We ran HSE03 on TaSn3SSe7 (space group Pm) and found that its density of states within about 0.4 eV of the Fermi level is 0.145 states/eV per atom.
We ran DFT-PBEsol on a neutral V_Si center (site 3 of 3) in a sheet of SiAs (arsenic-rich, 36 atoms/cell) and found that its formation energy is 1.88 eV.
We ran DFT-PBEsol on a slab model of the (110) surface of GdAl (thickness: approx. 8 Å) and found that its work function is 3.57 eV.
When a neutral V_Ti center (14-fold site) in ScTi4Rh5 (space group P4/mmm) (40-atom simulation cell) is calculated with DFT-PBEsol, the density of states within about 0.4 eV of the Fermi level is 0.950 states/eV per atom.
When a (010) film of MoRuNi (about 8 Å thick (on the ordered crystal's own axes)) is calculated with HISS, the calculated band gap is 0.00 eV.
We ran DFT-r2SCAN on W substituting for Ta in a sheet of PtTa2Se6 (1 in 6) (remark: doubtful) and found that its work function is 5.02 eV.
When a neutral Cr_Ni center in Cr2NiB2 (space group P4/mbm) (40-atom simulation cell) is calculated with DFT-PBEsol, the density of states within about 0.4 eV of the Fermi level is 0.725 states/eV per atom.
When a (100)-oriented surface of Ca2AsH (space group P4/nmm) (6.5 Å thin film) is calculated with DFT (LDA) (remark: doubtful: it includes the strain energy of another functional's geometry), the surface energy is 0.84 J/m2.
We ran GAM on a (010)-oriented surface of Y3Sc2InN6 (space group Cmmm) (7.1 Å thin film) (remark: doubtful: it includes the strain energy of another functional's geometry) and found that its surface energy is 0.87 J/m2.
We ran DFT-HSE06 on a (100)-oriented surface of Zr2AuC (space group Cmcm) (4.9 Å thin film) and found that its work function is 3.50 eV.
When a neutral V_W center (next to 4 Mo and 4 W) in W4Mo3 (space group C2/m) (molybdenum-rich, 28 atoms/cell) is calculated with SevenNet-l3i5 (machine-learned potential), the formation energy is 3.34 eV.
When a (100)-oriented surface of Au8Ga3Sn2 (space group C2/m) (6.7 Å thin film) is calculated with BEEF-vdW (remark: doubtful: it includes the strain energy of another functional's geometry), the surface energy is 0.52 J/m2.
We ran DFT-r2SCAN on a slab model of the (010) surface of CoPt3Ni3 (thickness t ≈ 7 Å (ordered-cell indices)) and found that its work function is 5.05 eV.
We ran rVV10 on an atomically thin sheet of HfSnSSe3 (space group Pm) (2-layer) and found that its work function is 6.04 eV.
When a (010)-oriented surface of La3Pd3Ge (space group Imm2) (8.6 Å thin film) is calculated with r²SCAN+SOC, the work function is 3.23 eV.
We ran SevenNet-0 (machine-learned potential) on an As_N center (site 4 of 4) in Ga3AlN4 (space group R3m) (site fraction 1/16) and found that its substitution energy is 5.76 eV.
We ran DFT (LDA) on a (001)-oriented surface of NpS2 (space group P4/nmm) (14.9 Å thin film) and found that its work function is 4.69 eV.
When a (110)-oriented surface of WCrFeAl (space group F-43m) (8.3 Å thin film) is calculated with DFT-PBEsol, the surface energy is 2.70 J/m2.
When α-As2Te3 (space group C2/m) is calculated with r²SCANh, the calculated widest gap near the Fermi level is 0.697 eV and the calculated gap between filled and empty levels is 0.697 eV. In the lab, it shows a band gap of 1.0 eV (298 K).
When a Br_C center (4-fold site) in Al8C3N4 (space group R-3m) (site fraction 1/9) is calculated with DFT-r2SCAN, the density of states within about 0.4 eV of the Fermi level is 0.136 states/eV per atom.
When a (10-10)-oriented surface of Sc2Au3In (space group P-3m1) (8.2 Å thin film) is calculated with DFT-HSE06 (remark: doubtful: it includes the strain energy of another functional's geometry), the surface energy is 1.16 J/m2.
We ran DFT-HSE06 on a Sn_In center (site 2 of 4) in In7AsSb6 (space group I-4m2) (site fraction 1/14) (remark: doubtful: it includes the strain energy of another functional's geometry) and found that its substitution energy is 1.05 eV.
When a Ca_Y center in ThSi2-type YSi2 (space group I41/amd) (site fraction 1/10) is calculated with DFT-r2SCAN, the density of states within about 0.4 eV of the Fermi level is 0.413 states/eV per atom.
When Co4Al2SiGe3 (space group Cm) is calculated with PET-OMat-S (machine-learned potential), the shear modulus (Hill average) is 70.29 GPa, the Young's modulus (Hill average) is 182.0 GPa, the highest zone-centre vibration of the computed cell is 385.9 cm⁻¹, the energy of mixing from Co2AlSi2 and Co2AlGe2 in the P-3m1 structure is 6.998 meV/atom, the Poisson's ratio (Hill average) is 0.294 and the longitudinal speed of sound in a polycrystal is 6.022 km/s.
When a (100)-oriented surface of TaSiP (space group P4/nmm) (5.1 Å thin film) is calculated with r²SCAN+SOC, the work function is 4.85 eV.
When a Li_Mo center (site 1 of 2) in δ-MoN (space group P63mc) (site fraction 1/16) is calculated with optB88-vdW (remark: doubtful: it includes the strain energy of another functional's geometry), the substitution energy is -0.71 eV.
When Cs2CaZn2Se2S2 (space group C2/m) is calculated with DFT-PBEsol, the bulk modulus is 28 GPa.
When a neutral La vacancy in LaCoZn (space group P31m) (27-atom cell, from the pure elements) is calculated with DFT-PBEsol, the formation energy is 3.72 eV.
When a (11-20)-oriented surface of VS (space group P-6m2) (9.3 Å thin film) is calculated with DFT-PBEsol, the work function is 3.98 eV.
When Y6P2As3Sb (space group C2/m) is calculated with r²SCAN+SOC, the density of states within about 0.4 eV of the Fermi level is 0.096 states/eV per atom.
When a neutral V_Co center (site 1 of 2) in MoRu7Co2 (space group Cm) (30-atom supercell, elemental reference states) is calculated with SevenNet-0 (machine-learned potential), the formation energy is 1.41 eV.
We ran DFT-HSE06 on a (311)-oriented surface of VMo (space group Fd-3m) (11.0 Å thin film) and found that its calculated band gap is 0.00 eV.